formula & space group & case & functional & ΔE_ads of undissociated N₂ at the RPBE level [eV] \\
\hline
Co₃Ni₄ & I4/mmm & (107) face & RPBE & -0.17 \\
Sr₄AuZn₃ & P4/mmm & (104) face & RPBE & -0.11 \\
ScGa2 & Cmmm & (010) surface & RPBE & -0.27 \\
Sc₄SiN₃ & P6₃/mmc & (101̄0) face & RPBE & -0.32 \\
La₂NiRh₂ & Cmce & (131) face & RPBE & -0.58 \\
Hf₄NbN₄ & I4/m & (001) face & RPBE & -1.42 \\
Ru₃Ir₅ & I4̄m2 & (114) face & RPBE & -0.37 \\
Sc3Si & P42/n & (120) surface & RPBE & -3.18 \\
YNi₃Si₂ & C2/m & (113̄) face & RPBE & -0.26 \\
FeB₂ & Pnma & (210) face & RPBE & -0.70 \\
LuNiP & P6₃/mmc & (101̄4) face & RPBE & -0.63 \\